{"compound": "FeNi5", "space_group": "P4/mmm", "system": "+2% biaxial strain in the (001) plane", "method": "EV93", "electronic density of states near the Fermi level (within about 0.2 eV) [states/eV per atom]": 1.194, "spin polarization near EF [%]": -73.11, "maximum local spin moment [μ_B]": 2.691}
{"compound": "AlGa₂In₄P₇", "space_group": "#160", "system": "-0.5% [1-100] uniaxial strain", "method": "r²SCAN", "mean lateral strain ε_lat [%]": 0.132}
{"compound": "Cu₄Ni", "space_group": "#139", "method": "LDA (VWN)", "electronic density of states near the Fermi level (within about 0.2 eV) [states/eV per atom]": 0.522}
{"compound": "Mg2Si", "space_group": "Pnma", "system": "+1.6% uniaxial strain along [001]", "method": "r²SCAN", "electronic density of states near the Fermi level (within about 0.4 eV) [states/eV per atom]": 0.173, "E(ε) − E(0) [meV atom⁻¹]": 1.909, "σ (uniaxial, tension positive) [GPa]": 1.949}